Simulation summary

At the GGA-PBE level, ZrWMo$_{2}$N$_{4}$ [P-3m1] (-0.5% (11-20) biaxial strain) shows an a of 2.897 Å, a lattice constant c of 11.55 Å, a ρ$_{calc}$ of 10.30 g/cc, an average distance from each atom to its closest neighbor of 2.182 Å, a distance from nitrogen to the closest atom in its first coordination shell of 2.156 Å and a maximum first-shell N–neighbour separation r$_{max}$ of 2.301 Å. According to GGA-PBEsol, SrRuO$_{3}$ [I4/mcm] has an a of 5.483 Å, a lattice constant c of 7.912 Å, a ρ$_{calc}$ of 6.610 g/cc, an average distance from each atom to its closest neighbor of 2.085 Å, a distance from strontium to the closest atom in its first coordination shell of 2.526 Å and a maximum first-shell Sr–neighbour separation r$_{max}$ of 3.038 Å. When SrRuO3 (orthorhombic perovskite, Pnma) is measured, the density is 6518 kg/m³, or 6.518 g/cm³. At the GGA-PBE level, SnGe [Imm2] shows an a of 4.387 Å, a lattice parameter b of 13.11 Å, a lattice constant c of 6.221 Å, a ρ$_{calc}$ of 5.327 g/cc, an average distance from each atom to its closest neighbor of 2.597 Å and a distance from tin to the closest atom in its first coordination shell of 2.687 Å. At the GGA-PBE level, PbSi [I-4m2] shows an a of 5.598 Å, a lattice constant c of 3.147 Å, a ρ$_{calc}$ of 7.924 g/cc and an average distance from each atom to its closest neighbor of 2.907 Å.